Q: What does r2SCAN+rVV10 give for (Mg, W) co-doped layered hexagonal AlN with 12.5% Mg and 4.17% W on the cation sites, layers held flat (stress-free, one quasi-random Al40Mg6W2N48 cell)?
A: The CN_eff(N) is 4.5 and the average bond distance of N to its bonded neighbors is 1.959 Å.

Q: What does r2SCAN+rVV10 give for strontium and zirconium co-doped AlN, rocksalt phase, at 8.33% and 8.33% of the cation sites, respectively (stress-free, one quasi-random Al40Sr4Zr4N48 cell)?
A: The CN_eff(N) is 5.0 and the average bond distance of N to its bonded neighbors is 2.047 Å.